{"formula": "hexagonal Ga2S3", "sg": "P61", "case": "Ge substituting for S (site 3 of 3), 1 in 18", "xc": "DD-r²SCANH", "calculated widest gap near the Fermi level [eV]": 2.398, "calculated gap between filled and empty levels [eV]": 2.398, "lab value": "undoped Ga2S3 (Cc): band gap = 2.8 eV"}
{"formula": "YbRu2Ge2 (100)", "sg": "I4/mmm", "case": "film 10.5 angstroms in thickness", "xc": "HSEsol", "work function [eV]": 4.41}
{"formula": "Nb2MoCN2", "sg": "P3m1", "case": "substitutional antimony on the niobium site (next to 3 C and 3 N), 1 out of 8", "xc": "AM05", "density of states within about 0.4 eV of the Fermi level [states/eV per atom]": 0.144}
{"formula": "ScGa4Al3N8", "sg": "Cm", "case": "neutral gallium vacancy (site 4 of 4), 32 atoms/cell", "xc": "HSE06 hybrid DFT", "mean outward shift of the defect site's first shell of neighbours [Å]": 0.148, "largest shift of a host atom [Å]": 0.162}
{"formula": "Pt2Cu13 (010)", "sg": "P-1", "case": "film 10.7 angstroms in thickness", "xc": "SG4", "work function [eV]": 4.58}
{"formula": "SrAu4As2", "sg": "P42/mnm", "case": "neutral antisite gold on the arsenic sublattice, 28 atoms/cell", "xc": "DFT (PBEsol)", "density of states within about 0.4 eV of the Fermi level [states/eV per atom]": 0.328}
{"formula": "Cd4SnSe5 (100)", "sg": "I4/mmm", "case": "film 8.0 angstroms in thickness", "xc": "r²SCAN+rVV10", "ionization potential [eV]": 5.47}
{"formula": "rhombohedral gallium(III) fluoride (10-10)", "case": "film 4.3 angstroms in thickness", "xc": "DFT (PBEsol)", "remark": "doubtful: the cells may differ in a second way, such as a distortion that only some of them made, so their differences needn't come from the stated change", "calculated band gap [eV]": 4.76, "lab value": "bulk GaF3 (rhombohedral, R-3c): band gap = 9.6 eV"}
{"formula": "perovskite InCrO3 (001)", "case": "film 5.2 angstroms in thickness", "xc": "HSE06 hybrid DFT", "remark": "not the ground state", "largest spin moment on one atom [μB]": 2.540}
{"formula": "MgPd7Sb2As2 (100)", "sg": "C2/m", "case": "film 8.1 angstroms in thickness", "xc": "DFT (PBEsol)", "surface energy [J/m²]": 1.00}
{"formula": "TaWCr2", "sg": "Fm-3m", "xc": "r2SCAN meta-GGA", "lattice constant a [Å]": 6.087}
{"formula": "Ba3Rh2BiO9", "sg": "P-3m1", "xc": "rSCAN", "largest spin moment on one atom [μB]": 0.882}
{"formula": "BaNi2SnSb", "sg": "P4/nmm", "xc": "PBEsol+DMFT", "calculated band gap [eV]": 0.00}
{"formula": "Mg3CdS4", "sg": "P-43m", "case": "Se substituting for S, 1 in 16", "xc": "DFT-LDA", "substitution energy [eV]": 0.51}
{"formula": "HfTiNbN3", "sg": "P3m1", "xc": "DFT (PBEsol)", "remark": "doubtful: the result may have an error that comes from the set-up or the analysis", "density of states within about 0.4 eV of the Fermi level [states/eV per atom]": 0.401}
{"formula": "CsGaP", "sg": "Immm", "xc": "HSE06 hybrid DFT", "density of states within about 0.4 eV of the Fermi level [states/eV per atom]": 0.101}
{"formula": "ZrTa2WC4", "sg": "I-4m2", "case": "neutral zirconium vacancy, 32-atom supercell, referenced to the pure elements", "xc": "HSE06 hybrid DFT", "remark": "doubtful: it includes the strain energy of another functional's geometry", "defect formation energy [eV]": 4.62}
{"formula": "PdCu2In", "sg": "P4/mmm", "case": "neutral Pd-on-In antisite, 32-atom cell, from the pure elements", "xc": "SevenNet-0 (machine-learned potential)", "defect formation energy [eV]": 0.17}
{"formula": "TmSb", "sg": "Fm-3m", "case": "(001) surface, 12.2 Å film", "xc": "DFT (PBEsol)", "density of states within about 0.2 eV of the Fermi level [states/eV per atom]": 5.026, "spin polarisation near the Fermi level [%]": -86.02, "largest spin moment on one atom [μB]": 1.467}
{"formula": "K2NaInAs2", "sg": "C2/c", "case": "Ge substituting for As, 1 in 8", "xc": "r2SCAN meta-GGA", "substitution energy [eV]": 1.75}
{"formula": "SrNbIr2Al", "sg": "I-4m2", "case": "neutral iridium self-interstitial, 25-atom supercell, referenced to the pure elements", "xc": "BLYP", "remark": "doubtful: it includes the strain energy of another functional's geometry", "defect formation energy [eV]": 2.33}
{"formula": "TaMo8 (110)", "sg": "I4/mmm", "case": "film 13.3 angstroms in thickness", "xc": "DFT (PBEsol)", "surface energy [J/m²]": 3.16}
{"formula": "ScSb3Se3Te3", "sg": "Cm", "case": "neutral tellurium vacancy (site 1 of 3), 30 atoms/cell", "xc": "B1WC", "remark": "doubtful", "calculated widest gap near the Fermi level [eV]": 0.735, "calculated gap between filled and empty levels [eV]": 0.735}
{"formula": "Sc3GaN4", "sg": "C2/m", "case": "neutral nitrogen vacancy (next to 1 Ga and 5 Sc), 32 atoms/cell", "xc": "r2SCAN meta-GGA", "mean outward shift of the defect site's first shell of neighbours [Å]": 0.049, "largest shift of a host atom [Å]": 0.248}
{"formula": "Cd4Hg3S5Se2", "sg": "Cm", "case": "I substituting for Se (next to 3 Cd and 1 Hg), 1 in 6", "xc": "HSE06 hybrid DFT", "calculated widest gap near the Fermi level [eV]": 0.244, "calculated gap between filled and empty levels [eV]": 0.000}
{"formula": "Cs3AgO", "sg": "P63/mmc", "xc": "vdW-DF-cx", "remark": "doubtful", "hole mass (harmonic mean over directions) [m_e]": 7.833}
{"formula": "Sn3Ge7", "sg": "I-4m2", "xc": "SCAN", "density of states within about 0.4 eV of the Fermi level [states/eV per atom]": 0.103}
{"formula": "Li2In4Bi2Se3S", "sg": "C2", "xc": "r2SCAN meta-GGA", "mean distance from Se to its 4 nearest neighbours [Å]": 2.623, "mean distance from S to its 4 nearest neighbours [Å]": 2.510}
{"formula": "delafossite PdCoO2", "sg": "R-3m", "case": "W substituting for Co, 14.3% W", "xc": "rMS-RPBEl", "density of states within about 0.4 eV of the Fermi level [states/eV per atom]": 0.439}
{"formula": "Sn4Ge3Si5", "sg": "Pm", "xc": "DFT (PBEsol)", "calculated gap between filled and empty levels [eV]": 0.000}
{"formula": "CsH4AlO2F4", "sg": "C2/c", "case": "neutral H vacancy (site 2 of 2), 24-atom cell", "xc": "HSE12", "calculated widest gap near the Fermi level [eV]": 4.620, "calculated gap between filled and empty levels [eV]": 4.423, "net spin moment of the cell [μB]": 1}
{"formula": "Zr9Mo4O3", "sg": "P63/mmc", "case": "N substituting for O, 1 in 6", "xc": "r²SCAN+SOC", "density of states within about 0.4 eV of the Fermi level [states/eV per atom]": 0.643}